Relaxed structures from a DFT study of Ca on Hf's site next to Ti on Hf's site in HfO2 (P21/c)

They can include metastable forms and reference structures, such as a clean host or a free molecule. Learned potentials proposed many of the starting structures, and made any amorphous part.

A periodic cell (CaHf46O96Ti, charge -2), relaxed in HSE06:
144
Lattice="-4.2463 10.3485 -5.2284 4.2463 10.3485 5.2284 11.134 -5.1742 -5.2284" pbc="T T T"
Hf 7.789 7.543 -8.904
O 6.137 6.494 -8.045
O 6.609 3.804 -7.838
O 6.686 9.115 -7.733
O 8.58 1.695 -7.068
O 8.563 6.988 -7.099
O 3.392 6.887 -7.043
Hf 5.105 2.808 -6.759
Hf -0.017 7.975 -6.751
Hf 5.154 7.935 -6.746
Hf 7.343 0.205 -6.321
Ca 7.377 5.305 -6.333
Hf 2.208 5.392 -6.312
Hf 2.222 10.555 -6.301
Hf 7.349 10.572 -6.327
O 9.053 -0.885 -6.022
O 9.293 4.082 -6.001
O 3.903 4.297 -6.032
O 3.932 9.448 -6.015
O -1.197 9.454 -6.004
O 9.082 9.511 -6.039
O 10.918 -3.841 -5.37
O 5.761 1.28 -5.364
O 10.874 1.44 -5.408
O 0.626 6.51 -5.352
O 5.77 11.675 -5.354
O 10.904 6.518 -5.34
O 5.672 6.557 -5.256
O 0.644 11.676 -5.337
O 10.895 11.691 -5.342
O 6.14 3.743 -5.076
O 1.114 9.018 -5.087
O 6.283 9.029 -5.123
O 8.081 0.888 -4.45
O 2.922 6.034 -4.419
O -2.167 11.204 -4.423
O 2.968 11.221 -4.431
O 8.094 11.242 -4.435
O 8.168 6.063 -4.333
Hf 4.685 4.973 -4.157
Hf 4.685 10.107 -4.151
Hf 9.794 -0.203 -4.142
Hf 9.828 4.94 -4.119
Hf -0.461 10.111 -4.108
Hf 9.798 10.123 -4.142
Hf 9.807 15.308 -4.127
Hf 6.884 2.366 -3.705
Hf 12.029 2.407 -3.72
Hf 1.751 7.536 -3.679
Hf 6.921 7.492 -3.728
Hf 12.037 7.543 -3.705
Hf 1.768 12.709 -3.695
Hf 6.891 12.719 -3.702
Hf 12.001 12.722 -3.712
O -1.617 13.841 -3.456
O 8.595 -1.668 -3.402
O 3.485 3.465 -3.404
O 8.603 3.458 -3.401
O -1.642 8.603 -3.383
O 3.474 8.642 -3.404
O 8.618 8.651 -3.404
O 3.485 13.803 -3.42
O 8.541 13.855 -3.401
O 5.324 1.254 -2.73
O 10.458 1.269 -2.749
O 0.209 6.398 -2.75
O 5.333 6.417 -2.695
O 10.489 6.424 -2.712
O 0.21 11.579 -2.729
O 5.322 11.597 -2.736
O 10.475 11.563 -2.723
O 5.326 16.781 -2.731
O 5.797 -1.256 -2.488
O 0.684 3.907 -2.493
O 5.807 3.916 -2.482
O 10.911 3.912 -2.457
O 5.803 9.09 -2.508
O 10.942 9.071 -2.49
O 0.692 14.27 -2.51
O 5.782 14.265 -2.491
O 0.611 9.032 -2.447
O 2.528 1.705 -1.813
O 7.643 1.692 -1.811
O 12.774 1.729 -1.819
O 2.527 6.888 -1.816
O 7.635 6.898 -1.787
O 12.795 6.872 -1.82
O 2.513 12.046 -1.823
O 7.643 12.041 -1.827
O 2.517 17.23 -1.818
Ti -1.006 7.947 -1.599
Hf -0.88 2.804 -1.522
Hf 4.228 2.819 -1.522
Hf 9.348 2.8 -1.524
Hf 4.242 7.979 -1.536
Hf 9.358 7.97 -1.529
Hf -0.908 13.149 -1.546
Hf 4.217 13.136 -1.531
Hf 1.34 0.215 -1.087
Hf 1.299 5.428 -1.097
Hf 6.456 5.392 -1.083
Hf 11.59 5.395 -1.076
Hf 1.305 10.521 -1.066
Hf 6.462 10.555 -1.097
Hf 1.328 15.731 -1.086
O 3.044 4.323 -0.816
O 8.168 4.295 -0.791
O 13.301 4.295 -0.788
O 3.07 9.48 -0.803
O 8.175 9.462 -0.792
O 3.044 14.639 -0.808
O 4.891 6.518 -0.106
O 10.006 6.502 -0.112
O 4.906 11.678 -0.125
O 5.357 3.846 0.116
O 10.475 3.843 0.126
O 0.228 3.879 0.114
O 5.378 9.019 0.111
O 10.497 9.009 0.115
O 0.248 14.205 0.128
O 5.353 14.187 0.118
O 0.254 19.373 0.086
O 0.416 9.134 0.26
O 7.198 6.045 0.811
O 2.06 6.073 0.783
O 12.324 6.063 0.792
O 7.21 11.224 0.795
O 2.128 11.275 0.782
O 2.076 16.391 0.785
Hf 3.786 4.974 1.072
Hf 8.917 4.957 1.094
Hf 3.802 10.143 1.077
Hf 8.924 10.134 1.083
Hf 3.789 15.307 1.087
Hf 6.018 7.549 1.53
Hf 11.159 7.551 1.538
Hf 6.03 12.728 1.528
O 2.643 8.645 1.826
O 7.735 8.638 1.82
O 2.608 13.825 1.829
O 4.445 6.435 2.502
O 4.462 11.607 2.489
O 4.947 9.097 2.723
Hf 3.356 7.986 3.698

A periodic cell (CaHf46O96Ti, charge -3, net moment 1 μB), relaxed in HSE06:
144
Lattice="-4.2463 10.3485 -5.2284 4.2463 10.3485 5.2284 11.134 -5.1742 -5.2284" pbc="T T T"
Hf 7.777 7.504 -8.898
O 6.139 6.48 -8.003
O 6.661 3.916 -7.778
O 6.679 9.116 -7.728
O 8.381 1.654 -7.109
O 3.387 6.888 -7.04
O 8.488 6.932 -7.034
Hf 5.151 2.825 -6.772
Hf 5.145 7.937 -6.763
Hf -0.007 7.977 -6.764
Hf 7.329 0.213 -6.33
Hf 2.216 5.393 -6.305
Hf 2.222 10.553 -6.319
Hf 7.331 10.576 -6.317
Ti 7.412 5.361 -6.221
O -1.16 9.511 -6.092
O 9.056 -0.894 -6.016
O 3.915 4.293 -6.031
O 8.964 4.405 -5.962
O 3.938 9.467 -6.032
O 9.053 9.499 -6.028
O 10.891 -3.868 -5.357
O 0.636 6.503 -5.359
O 0.66 11.685 -5.351
O 5.761 1.312 -5.343
O 5.76 6.505 -5.327
O 10.906 6.523 -5.344
O 5.754 11.682 -5.334
O 10.897 11.688 -5.346
O 10.979 1.23 -5.23
O 1.128 8.999 -5.159
O 6.221 3.809 -5.114
O 6.253 9.023 -5.119
O -2.155 11.243 -4.456
O 8.089 0.876 -4.433
O 2.965 6.05 -4.439
O 8.112 6.134 -4.378
O 2.955 11.211 -4.428
O 8.066 11.239 -4.436
Hf 4.699 4.97 -4.173
Hf 9.767 4.963 -4.177
Hf 9.821 -0.212 -4.141
Hf -0.448 10.102 -4.14
Hf 4.672 10.123 -4.149
Hf 9.792 10.143 -4.138
Hf 9.817 15.311 -4.123
Hf 6.902 2.369 -3.719
Hf 12.018 2.379 -3.712
Hf 6.895 7.544 -3.716
Hf 12.03 7.54 -3.71
Hf 1.761 7.55 -3.687
Hf 1.756 12.706 -3.694
Hf 6.897 12.725 -3.687
Hf 12.041 12.742 -3.687
O -1.663 8.654 -3.569
O 8.6 -1.706 -3.408
O 3.497 3.467 -3.416
O 8.605 3.463 -3.397
O 3.525 8.609 -3.426
O 8.602 8.672 -3.392
O -1.647 13.83 -3.412
O 3.484 13.797 -3.421
O 8.575 13.844 -3.403
O 0.312 6.327 -2.766
O 5.33 1.256 -2.737
O 10.438 1.27 -2.698
O 5.334 6.427 -2.721
O 10.462 6.441 -2.726
O 0.168 11.621 -2.73
O 5.318 11.605 -2.729
O 10.339 11.594 -2.745
O 5.329 16.778 -2.736
O 0.801 9.161 -2.598
O 5.806 -1.251 -2.516
O 0.687 3.865 -2.475
O 5.812 3.922 -2.499
O 10.918 3.909 -2.468
O 5.809 9.11 -2.494
O 10.937 9.086 -2.504
O 0.681 14.263 -2.499
O 5.782 14.269 -2.489
O 2.528 1.718 -1.823
O 7.636 1.712 -1.813
O 12.774 1.71 -1.823
O 2.539 6.891 -1.803
O 7.632 6.903 -1.79
O 12.779 6.865 -1.824
O 2.51 12.043 -1.826
O 7.629 12.077 -1.805
O 2.518 17.236 -1.813
Hf -0.888 2.794 -1.511
Hf 4.242 2.805 -1.533
Hf 9.356 2.803 -1.523
Ca -0.899 7.936 -1.515
Hf 4.24 7.978 -1.53
Hf 9.359 7.973 -1.534
Hf -0.939 13.134 -1.529
Hf 4.216 13.14 -1.529
Hf 1.343 0.212 -1.091
Hf 1.337 5.391 -1.073
Hf 6.46 5.392 -1.088
Hf 11.582 5.384 -1.09
Hf 1.301 10.525 -1.096
Hf 6.467 10.574 -1.09
Hf 1.327 15.734 -1.078
O 3.063 4.292 -0.793
O 8.172 4.304 -0.795
O 13.28 4.279 -0.789
O 3.065 9.479 -0.804
O 8.178 9.481 -0.802
O 3.046 14.635 -0.811
O 4.906 6.51 -0.113
O 10.001 6.488 -0.121
O 4.897 11.685 -0.117
O 0.243 3.8 0.122
O 5.376 3.842 0.114
O 10.477 3.839 0.13
O 5.372 9.018 0.115
O 10.469 8.986 0.115
O 0.233 14.2 0.121
O 5.36 14.191 0.123
O 0.225 19.382 0.074
O 0.308 9.091 0.197
O 7.198 6.036 0.813
O 12.319 6.05 0.79
O 2.154 6.095 0.795
O 7.201 11.214 0.808
O 2.111 11.256 0.785
O 2.083 16.379 0.785
Hf 3.799 4.953 1.095
Hf 8.916 4.955 1.093
Hf 3.791 10.135 1.079
Hf 8.925 10.13 1.08
Hf 3.797 15.303 1.096
Hf 6.018 7.546 1.529
Hf 11.158 7.543 1.526
Hf 6.027 12.727 1.535
O 7.746 8.616 1.792
O 2.621 8.651 1.824
O 2.612 13.812 1.827
O 4.457 6.428 2.505
O 4.46 11.587 2.497
O 4.94 9.083 2.72
Hf 3.353 7.986 3.703

A periodic cell (CaHf46O96Ti, charge -2), relaxed in DD-r2SCAN (22% exact exchange):
144
Lattice="-4.2408 10.328 -5.2028 4.2408 10.328 5.2028 11.0645 -5.164 -5.2028" pbc="T T T"
Hf 7.721 7.531 -8.86
O 6.076 6.48 -7.999
O 6.558 3.8 -7.801
O 6.635 9.101 -7.701
O 8.508 1.713 -7.013
O 3.339 6.894 -6.991
O 8.478 7.004 -7.038
Hf 5.063 2.8 -6.724
Hf 5.107 7.919 -6.713
Hf -0.035 7.956 -6.717
Hf 7.289 0.204 -6.29
Ca 7.316 5.298 -6.303
Hf 2.176 5.379 -6.28
Hf 2.189 10.532 -6.27
Hf 7.292 10.548 -6.295
O 9.005 -0.864 -6.01
O 9.232 4.103 -5.991
O 3.879 4.309 -6.02
O -1.196 9.456 -5.992
O 3.907 9.451 -6.002
O 9.037 9.517 -6.029
O 10.793 1.431 -5.371
O 10.841 -3.833 -5.337
O 5.711 1.28 -5.332
O 0.6 6.499 -5.318
O 10.826 6.503 -5.308
O 0.616 11.655 -5.305
O 5.718 11.655 -5.32
O 10.82 11.671 -5.309
O 5.621 6.549 -5.227
O 6.099 3.735 -5.054
O 1.099 8.998 -5.068
O 6.241 9.011 -5.102
O 8.014 0.868 -4.41
O 2.881 6.004 -4.379
O -2.187 11.161 -4.38
O 2.923 11.179 -4.389
O 8.026 11.199 -4.395
O 8.094 6.029 -4.288
Hf 9.737 -0.198 -4.122
Hf 9.763 4.932 -4.103
Hf 4.65 4.966 -4.135
Hf -0.47 10.095 -4.088
Hf 4.649 10.092 -4.129
Hf 9.74 10.109 -4.121
Hf 9.748 15.281 -4.106
Hf 6.837 2.366 -3.686
Hf 11.955 2.403 -3.7
Hf 1.729 7.525 -3.659
Hf 6.871 7.484 -3.709
Hf 11.963 7.531 -3.686
Hf 1.746 12.689 -3.677
Hf 6.842 12.697 -3.683
Hf 11.934 12.702 -3.69
O -1.601 13.785 -3.459
O 8.554 -1.682 -3.403
O 3.469 3.439 -3.403
O 8.563 3.43 -3.399
O -1.626 8.567 -3.381
O 3.46 8.605 -3.403
O 8.58 8.615 -3.406
O 3.471 13.756 -3.421
O 8.503 13.806 -3.403
O 5.282 1.25 -2.71
O 10.391 1.266 -2.727
O 0.19 6.388 -2.726
O 5.291 6.403 -2.678
O 10.421 6.411 -2.695
O 10.41 11.542 -2.704
O 0.192 11.556 -2.709
O 5.279 11.572 -2.716
O 5.283 16.746 -2.711
O 5.766 -1.25 -2.481
O 0.678 3.903 -2.486
O 5.776 3.911 -2.474
O 10.858 3.907 -2.455
O 5.773 9.074 -2.5
O 10.887 9.059 -2.484
O 0.686 14.246 -2.502
O 5.752 14.24 -2.484
O 0.612 9.019 -2.443
O 2.494 1.723 -1.785
O 7.584 1.711 -1.781
O 12.689 1.747 -1.79
O 2.494 6.894 -1.787
O 7.575 6.908 -1.759
O 12.71 6.879 -1.792
O 2.479 12.045 -1.794
O 7.584 12.038 -1.799
O 2.483 17.217 -1.79
Ti -0.995 7.936 -1.579
Hf -0.88 2.795 -1.514
Hf 4.203 2.81 -1.514
Hf 9.299 2.792 -1.516
Hf 4.217 7.96 -1.527
Hf 9.308 7.952 -1.522
Hf -0.907 13.119 -1.536
Hf 4.193 13.109 -1.522
Hf 1.327 0.212 -1.081
Hf 1.288 5.412 -1.09
Hf 6.419 5.379 -1.078
Hf 11.527 5.381 -1.071
Hf 1.295 10.499 -1.063
Hf 6.424 10.532 -1.091
Hf 1.315 15.697 -1.081
O 3.039 4.335 -0.828
O 8.139 4.308 -0.805
O 13.247 4.308 -0.804
O 3.065 9.482 -0.817
O 8.146 9.465 -0.806
O 3.041 14.632 -0.821
O 4.858 6.507 -0.099
O 9.949 6.492 -0.106
O 4.873 11.658 -0.118
O 5.336 3.837 0.111
O 10.43 3.834 0.119
O 0.233 3.865 0.11
O 5.356 8.998 0.106
O 10.451 8.99 0.109
O 0.251 14.172 0.122
O 5.332 14.157 0.112
O 0.258 19.331 0.082
O 0.406 9.093 0.233
O 2.035 6.036 0.8
O 7.149 6.013 0.826
O 12.251 6.032 0.805
O 2.1 11.227 0.799
O 7.161 11.182 0.81
O 2.053 16.337 0.801
Hf 3.77 4.966 1.069
Hf 8.877 4.951 1.089
Hf 3.787 10.125 1.073
Hf 8.884 10.118 1.079
Hf 3.774 15.281 1.084
Hf 5.99 7.537 1.522
Hf 11.106 7.54 1.53
Hf 6.002 12.706 1.52
O 2.645 8.607 1.798
O 7.715 8.601 1.793
O 2.614 13.776 1.801
O 4.423 6.42 2.495
O 4.439 11.582 2.482
O 4.934 9.082 2.704
Hf 3.35 7.966 3.681

A periodic cell (CaHf46O96Ti, charge -3, net moment 1 μB), relaxed in DD-r2SCAN (22% exact exchange):
144
Lattice="-4.2408 10.328 -5.2028 4.2408 10.328 5.2028 11.0645 -5.164 -5.2028" pbc="T T T"
Hf 7.713 7.495 -8.853
O 6.085 6.462 -7.952
O 6.611 3.913 -7.743
O 6.63 9.101 -7.695
O 8.299 1.684 -7.048
O 3.337 6.897 -6.987
O 8.413 6.944 -6.98
Hf 5.108 2.816 -6.738
Hf 5.101 7.922 -6.727
Hf -0.026 7.96 -6.729
Hf 7.274 0.213 -6.299
Hf 2.185 5.381 -6.274
Hf 2.191 10.532 -6.288
Hf 7.276 10.553 -6.286
Ti 7.35 5.349 -6.196
O -1.155 9.518 -6.082
O 9.01 -0.867 -6.006
O 3.893 4.306 -6.019
O 8.925 4.427 -5.954
O 3.915 9.471 -6.02
O 9.007 9.504 -6.018
O 10.817 -3.855 -5.323
O 5.71 1.313 -5.311
O 0.611 6.494 -5.326
O 5.709 6.498 -5.296
O 10.832 6.515 -5.31
O 0.634 11.666 -5.318
O 5.705 11.663 -5.302
O 10.823 11.67 -5.313
O 10.904 1.233 -5.201
O 6.184 3.803 -5.096
O 1.115 8.981 -5.137
O 6.213 9.006 -5.098
O 8.02 0.853 -4.39
O 2.926 6.02 -4.399
O -2.169 11.201 -4.415
O 2.914 11.172 -4.389
O 8 11.196 -4.395
O 8.037 6.093 -4.328
Hf 4.666 4.965 -4.152
Hf 9.709 4.957 -4.156
Hf 9.761 -0.206 -4.12
Hf -0.454 10.089 -4.119
Hf 4.639 10.108 -4.126
Hf 9.735 10.127 -4.119
Hf 9.759 15.286 -4.102
Hf 6.856 2.37 -3.701
Hf 11.947 2.38 -3.694
Hf 1.739 7.539 -3.668
Hf 6.848 7.533 -3.697
Hf 11.958 7.531 -3.69
Hf 1.737 12.686 -3.675
Hf 6.851 12.704 -3.669
Hf 11.972 12.722 -3.668
O -1.644 8.611 -3.577
O 8.564 -1.723 -3.411
O 3.485 3.441 -3.418
O 8.57 3.434 -3.401
O 3.51 8.575 -3.426
O 8.565 8.633 -3.395
O -1.633 13.783 -3.414
O 3.473 13.751 -3.422
O 8.538 13.796 -3.406
O 5.29 1.253 -2.718
O 10.373 1.266 -2.68
O 0.296 6.315 -2.747
O 5.294 6.414 -2.701
O 10.397 6.428 -2.707
O 0.155 11.598 -2.71
O 5.278 11.581 -2.709
O 10.276 11.568 -2.727
O 5.288 16.745 -2.716
O 0.795 9.148 -2.587
O 5.777 -1.245 -2.507
O 0.682 3.862 -2.468
O 5.783 3.918 -2.493
O 10.864 3.905 -2.461
O 5.779 9.095 -2.487
O 10.883 9.072 -2.496
O 0.678 14.239 -2.491
O 5.754 14.245 -2.482
O 2.496 1.738 -1.795
O 7.579 1.732 -1.785
O 12.692 1.729 -1.794
O 2.507 6.899 -1.776
O 7.573 6.916 -1.758
O 12.697 6.874 -1.795
O 2.48 12.042 -1.798
O 7.574 12.074 -1.778
O 2.485 17.226 -1.783
Hf -0.885 2.787 -1.503
Hf 4.219 2.799 -1.525
Hf 9.308 2.796 -1.515
Ca -0.896 7.923 -1.506
Hf 4.216 7.961 -1.521
Hf 9.311 7.956 -1.525
Hf -0.936 13.107 -1.521
Hf 4.194 13.113 -1.52
Hf 1.333 0.211 -1.084
Hf 1.325 5.379 -1.068
Hf 6.424 5.38 -1.083
Hf 11.521 5.372 -1.084
Hf 1.292 10.505 -1.089
Hf 6.431 10.551 -1.084
Hf 1.316 15.702 -1.072
O 3.061 4.306 -0.807
O 8.145 4.319 -0.81
O 13.229 4.294 -0.804
O 3.063 9.483 -0.817
O 8.151 9.486 -0.815
O 3.044 14.63 -0.826
O 4.875 6.501 -0.106
O 9.946 6.48 -0.114
O 4.867 11.666 -0.11
O 0.25 3.794 0.118
O 5.358 3.833 0.109
O 10.433 3.832 0.125
O 5.354 9 0.11
O 10.426 8.969 0.11
O 0.238 14.171 0.115
O 5.341 14.163 0.118
O 0.232 19.344 0.072
O 0.315 9.071 0.191
O 7.15 6.004 0.829
O 12.247 6.018 0.807
O 2.131 6.063 0.811
O 2.09 11.217 0.801
O 7.154 11.172 0.824
O 2.057 16.324 0.804
Hf 3.787 4.948 1.09
Hf 8.878 4.951 1.089
Hf 3.778 10.12 1.076
Hf 8.886 10.115 1.077
Hf 3.783 15.278 1.092
Hf 5.993 7.536 1.522
Hf 11.106 7.533 1.519
Hf 6.001 12.707 1.528
O 2.628 8.615 1.798
O 7.729 8.579 1.766
O 2.619 13.765 1.801
O 4.437 6.415 2.499
O 4.439 11.565 2.492
O 4.931 9.07 2.703
Hf 3.349 7.968 3.686

A periodic cell (CaHf46O96Ti, charge -2), relaxed in r2SCAN:
144
Lattice="-4.2421 10.3633 -5.2226 4.2421 10.3633 5.2226 11.0983 -5.1817 -5.2226" pbc="T T T"
Hf 7.753 7.551 -8.895
O 6.099 6.501 -8.03
O 6.589 3.815 -7.827
O 6.666 9.133 -7.728
O 8.509 7.028 -7.063
O 8.541 1.724 -7.03
O 3.359 6.919 -7.015
Hf 5.087 2.814 -6.749
Hf -0.022 7.989 -6.742
Hf 5.131 7.951 -6.737
Hf 7.319 0.214 -6.317
Ca 7.33 5.327 -6.325
Hf 2.191 5.402 -6.307
Hf 2.203 10.573 -6.296
Hf 7.317 10.588 -6.319
O 9.066 9.551 -6.053
O 9.035 -0.867 -6.036
O 9.243 4.138 -6.015
O 3.898 4.325 -6.046
O -1.191 9.489 -6.018
O 3.924 9.484 -6.028
O 10.87 -3.848 -5.359
O 5.731 1.287 -5.354
O 10.825 1.423 -5.388
O 0.607 6.522 -5.341
O 10.856 6.523 -5.331
O 0.624 11.697 -5.328
O 5.736 11.696 -5.343
O 10.851 11.712 -5.331
O 5.635 6.574 -5.247
O 6.125 3.749 -5.071
O 1.114 9.027 -5.087
O 6.267 9.042 -5.119
O 8.042 0.869 -4.422
O 2.896 6.023 -4.394
O -2.183 11.2 -4.395
O 2.938 11.216 -4.403
O 8.053 11.237 -4.409
O 8.117 6.051 -4.3
Hf 9.768 -0.207 -4.136
Hf 9.789 4.948 -4.119
Hf 4.669 4.978 -4.147
Hf -0.462 10.125 -4.104
Hf 4.667 10.122 -4.143
Hf 9.773 10.14 -4.134
Hf 9.779 15.328 -4.12
Hf 6.857 2.368 -3.702
Hf 11.986 2.401 -3.717
Hf 1.737 7.545 -3.677
Hf 6.889 7.508 -3.721
Hf 11.994 7.552 -3.701
Hf 1.754 12.728 -3.693
Hf 6.863 12.735 -3.7
Hf 11.973 12.744 -3.7
O -1.601 13.832 -3.474
O 8.577 -1.691 -3.42
O 8.587 3.441 -3.417
O 3.48 3.45 -3.419
O -1.622 8.601 -3.394
O 3.473 8.633 -3.419
O 8.604 8.645 -3.421
O 3.484 13.802 -3.437
O 8.526 13.853 -3.42
O 5.296 1.254 -2.723
O 10.415 1.269 -2.739
O 0.198 6.406 -2.738
O 5.303 6.425 -2.689
O 10.444 6.434 -2.708
O 0.194 11.596 -2.722
O 5.292 11.611 -2.728
O 10.436 11.582 -2.716
O 5.296 16.803 -2.724
O 5.787 -1.253 -2.489
O 0.688 3.914 -2.493
O 5.796 3.926 -2.482
O 10.894 3.924 -2.471
O 0.626 9.055 -2.456
O 5.794 9.106 -2.507
O 10.921 9.091 -2.491
O 0.696 14.296 -2.509
O 5.774 14.289 -2.493
O 2.504 1.728 -1.789
O 7.606 1.719 -1.785
O 12.723 1.752 -1.795
O 2.504 6.918 -1.79
O 7.597 6.933 -1.762
O 12.743 6.903 -1.796
O 2.489 12.087 -1.797
O 7.605 12.08 -1.803
O 2.493 17.277 -1.794
Ti -0.978 7.983 -1.561
Hf -0.878 2.808 -1.518
Hf 4.217 2.824 -1.518
Hf 9.326 2.806 -1.522
Hf 4.23 7.992 -1.53
Hf 9.334 7.986 -1.525
Hf -0.906 13.169 -1.541
Hf 4.207 13.159 -1.526
Hf 1.329 0.216 -1.087
Hf 1.293 5.432 -1.097
Hf 6.434 5.402 -1.083
Hf 11.554 5.405 -1.078
Hf 1.298 10.541 -1.072
Hf 6.438 10.573 -1.096
Hf 1.319 15.757 -1.085
O 3.047 4.348 -0.833
O 8.159 4.324 -0.813
O 13.277 4.322 -0.809
O 3.07 9.516 -0.823
O 8.163 9.499 -0.811
O 3.048 14.684 -0.827
O 4.867 6.53 -0.101
O 9.968 6.514 -0.109
O 4.879 11.698 -0.12
O 5.353 3.85 0.113
O 10.458 3.846 0.118
O 0.238 3.874 0.112
O 5.371 9.028 0.109
O 10.478 9.02 0.111
O 0.255 14.218 0.124
O 5.349 14.205 0.114
O 0.264 19.397 0.086
O 0.391 9.101 0.207
O 7.167 6.032 0.832
O 2.042 6.056 0.805
O 12.278 6.05 0.811
O 7.177 11.22 0.815
O 2.096 11.254 0.808
O 2.059 16.392 0.809
Hf 3.781 4.978 1.075
Hf 8.898 4.963 1.093
Hf 8.905 10.147 1.084
Hf 3.794 10.153 1.08
Hf 3.784 15.328 1.091
Hf 6 7.557 1.527
Hf 11.127 7.56 1.532
Hf 6.011 12.744 1.524
O 2.643 8.635 1.801
O 7.728 8.63 1.797
O 2.618 13.819 1.803
O 4.425 6.442 2.503
O 4.441 11.619 2.49
O 4.942 9.112 2.717
Hf 3.354 7.997 3.698

A periodic cell (CaHf46O96Ti, charge -3, net moment 1 μB), relaxed in r2SCAN:
144
Lattice="-4.2421 10.3633 -5.2226 4.2421 10.3633 5.2226 11.0983 -5.1817 -5.2226" pbc="T T T"
Hf 7.744 7.513 -8.886
O 6.108 6.481 -7.979
O 6.643 3.924 -7.771
O 6.661 9.133 -7.722
O 8.333 1.69 -7.074
O 3.356 6.922 -7.011
O 8.445 6.971 -7.001
Hf 5.133 2.831 -6.761
Hf -0.013 7.992 -6.753
Hf 5.126 7.953 -6.75
Hf 7.298 0.218 -6.324
Hf 2.199 5.404 -6.3
Hf 2.205 10.573 -6.314
Hf 7.301 10.594 -6.312
Ti 7.376 5.375 -6.23
O -1.152 9.548 -6.105
O 9.039 -0.87 -6.031
O 3.91 4.321 -6.044
O 8.946 4.441 -5.982
O 3.932 9.503 -6.045
O 9.037 9.54 -6.044
O 10.846 -3.868 -5.342
O 5.728 1.318 -5.333
O 0.618 6.517 -5.348
O 5.725 6.52 -5.316
O 10.861 6.537 -5.333
O 0.641 11.706 -5.341
O 5.723 11.704 -5.325
O 10.854 11.712 -5.335
O 10.934 1.237 -5.225
O 1.129 9.011 -5.155
O 6.21 3.815 -5.114
O 6.241 9.036 -5.116
O 8.048 0.857 -4.406
O 2.941 6.04 -4.413
O 8.065 6.116 -4.351
O -2.164 11.24 -4.43
O 2.93 11.21 -4.403
O 8.027 11.235 -4.411
Hf 4.687 4.977 -4.166
Hf 9.738 4.971 -4.17
Hf 9.793 -0.212 -4.133
Hf -0.445 10.118 -4.134
Hf 4.658 10.138 -4.141
Hf 9.765 10.157 -4.132
Hf 9.791 15.333 -4.115
Hf 6.876 2.373 -3.717
Hf 11.978 2.384 -3.71
Hf 1.748 7.56 -3.686
Hf 6.867 7.554 -3.713
Hf 11.99 7.551 -3.706
Hf 1.745 12.725 -3.691
Hf 6.871 12.743 -3.684
Hf 12.004 12.76 -3.684
O -1.645 8.643 -3.588
O 8.588 -1.73 -3.426
O 8.593 3.447 -3.418
O 3.496 3.453 -3.432
O 3.522 8.605 -3.441
O 8.588 8.664 -3.41
O -1.633 13.83 -3.428
O 3.484 13.799 -3.437
O 8.562 13.843 -3.421
O 0.296 6.338 -2.759
O 5.303 1.257 -2.73
O 10.398 1.271 -2.693
O 5.306 6.436 -2.713
O 10.421 6.449 -2.721
O 0.156 11.637 -2.722
O 5.291 11.62 -2.722
O 10.3 11.606 -2.738
O 5.301 16.801 -2.729
O 0.805 9.179 -2.595
O 5.798 -1.248 -2.515
O 0.691 3.877 -2.475
O 5.804 3.932 -2.501
O 10.896 3.92 -2.47
O 5.8 9.127 -2.494
O 10.916 9.103 -2.503
O 0.689 14.29 -2.499
O 5.775 14.294 -2.489
O 2.507 1.744 -1.799
O 7.602 1.738 -1.791
O 12.724 1.737 -1.799
O 2.516 6.923 -1.78
O 7.597 6.936 -1.767
O 12.73 6.898 -1.799
O 2.491 12.083 -1.802
O 7.596 12.115 -1.783
O 2.497 17.284 -1.788
Hf -0.883 2.802 -1.505
Hf 4.233 2.813 -1.529
Hf 9.333 2.811 -1.519
Ca -0.892 7.954 -1.513
Hf 4.229 7.994 -1.525
Hf 9.336 7.988 -1.529
Hf -0.933 13.159 -1.524
Hf 4.208 13.163 -1.525
Hf 1.336 0.216 -1.09
Hf 1.328 5.401 -1.073
Hf 6.438 5.403 -1.089
Hf 11.547 5.395 -1.09
Hf 1.294 10.545 -1.096
Hf 6.446 10.593 -1.09
Hf 1.32 15.761 -1.078
O 3.068 4.32 -0.811
O 8.163 4.333 -0.815
O 13.259 4.308 -0.808
O 3.068 9.515 -0.821
O 8.168 9.516 -0.82
O 3.051 14.68 -0.831
O 4.883 6.524 -0.109
O 9.966 6.503 -0.117
O 4.875 11.706 -0.112
O 0.254 3.805 0.122
O 5.374 3.846 0.111
O 10.46 3.844 0.127
O 5.369 9.03 0.113
O 10.453 8.999 0.113
O 0.243 14.219 0.118
O 5.357 14.21 0.121
O 0.236 19.411 0.075
O 0.313 9.102 0.191
O 7.168 6.026 0.833
O 12.276 6.038 0.812
O 2.136 6.084 0.817
O 7.171 11.211 0.829
O 2.094 11.254 0.807
O 2.064 16.38 0.809
Hf 3.795 4.96 1.096
Hf 8.898 4.963 1.094
Hf 3.787 10.15 1.082
Hf 8.906 10.145 1.083
Hf 3.792 15.324 1.098
Hf 6.002 7.557 1.526
Hf 11.128 7.553 1.523
Hf 6.011 12.746 1.532
O 2.629 8.645 1.802
O 7.741 8.61 1.771
O 2.621 13.812 1.806
O 4.44 6.437 2.507
O 4.442 11.604 2.501
O 4.941 9.102 2.715
Hf 3.352 8.001 3.701
